Calculated properties

Q: What does DFT-r2SCAN give for the (111) surface plane of Pt₄ZnGa₄Si₃ (No. 111)?
A: The surface energy σ is 1.00 J/m^2.

Q: What does DFT-r2SCAN give for the (111) surface plane of pyrochlore Lu₂Mn₂O₇ (remark: may be polar)?
A: The surface energy σ is 1.58 J/m^2.

Task: estimate the DFT-r2SCAN result for the (101̄2) surface plane of TaVN₂ (No. 187).
Answer: surface energy σ 3.14 J/m^2

Q: What does DFT-r2SCAN give for the (110) surface of La3BeCN2 (P4/mmm)?
A: The surface energy σ is 0.67 J/m^2.

Q: What does DFT-r2SCAN give for the (010) surface plane of Rb₂HgH₄ (No. 62)?
A: The surface energy σ is 0.25 J/m^2.

Task: estimate the DFT-r2SCAN result for the (001) surface plane of Ni₄GaP (No. 26) (NSP calculation).
Answer: surface energy σ 1.70 J/m^2

Task: estimate the DFT-r2SCAN result for the (110) surface plane of ordered TiGe₁.₅Si₀.₅ (No. 5).
Answer: surface energy σ 1.43 J/m^2

Task: estimate the DFT-r2SCAN result for the (010) surface plane of ordered Mg₀.₅Zn₀.₅O (No. 33).
Answer: surface energy σ 1.35 J/m^2

Q: What does DFT-r2SCAN give for the (110) surface plane of Be₂OS (No. 122)?
A: The surface energy σ is 0.63 J/m^2.

Q: What does DFT-r2SCAN give for the (331) surface of TaIrSi (F-43m) (remark: may be polar)?
A: The surface energy σ is 2.73 J/m^2.

Q: What does DFT-r2SCAN give for the (0001) surface of Ti16Cu11P16S8 (P-3m1)?
A: The surface energy σ is 0.50 J/m^2.

Q: What does DFT-r2SCAN give for the (101) surface plane of Zr₃Ti₂Si₃ (No. 62)?
A: The surface energy σ is 2.02 J/m^2.